DFT results

BaAlSiH in P3m1, #156 by derived from G0W0 from r2SCAN (with r2SCAN's spin-orbit coupling added) → computed G0W0+SOC band-gap mismatch relative to a target of 1.7 eV 0.38 eV
Ba₃Zn₂As₂O₂ in C2/m, #12 by derived from G0W0 from r2SCAN (with r2SCAN's spin-orbit coupling added) → computed G0W0+SOC band-gap mismatch relative to a target of 1.7 eV 0.26 eV
ordered Mg₀.₅Cd₀.₅SnP₂ in I-42m, #121 by derived from G0W0 from r2SCAN (with r2SCAN's spin-orbit coupling added) → computed G0W0+SOC band-gap mismatch relative to a target of 1.7 eV 0.51 eV
MgIn₂SnP₄ in P-42m, #111 by derived from G0W0 from r2SCAN (with r2SCAN's spin-orbit coupling added) → computed G0W0+SOC band-gap mismatch relative to a target of 1.7 eV 0.12 eV
SrHgTeS in Cmc2₁, #36 by derived from G0W0 from r2SCAN (with r2SCAN's spin-orbit coupling added) → computed G0W0+SOC band-gap mismatch relative to a target of 1.7 eV 0.23 eV
KGeSiH in P-3m1, #164 by derived from G0W0 from r2SCAN (with r2SCAN's spin-orbit coupling added) → computed G0W0+SOC band-gap mismatch relative to a target of 1.7 eV 0.72 eV